Sc$_3$Ti$_4$N$_7$ [R3] / DFT (r2SCAN) / a* − b*: 25
ErSiS [P3m1] / DFT (r2SCAN) / a* − b*: 18
CaNb$_4$O$_8$ [Cm] / DFT (r2SCAN) / a* − b*: 0.0
Zr$_2$CN [Fd$\bar{3}$m], wavelength: 633, thickness: 10 / DFT (PBEsol) / a* − b*: 27
LiCu [Pm-3m] / DFT (r2SCAN) / a* − b*: -10
Ti2CN [R-3m] / DFT (r2SCAN) / a* − b*: 9.0
LaMn$_2$ThTe$_8$ [P4mm], wavelength: 633, thickness: 10 / r2SCAN+rVV10 / a* − b*: 11
BaNd$_3$CuTe$_4$ [R3m] / DFT (r2SCAN) / a* − b*: -2.0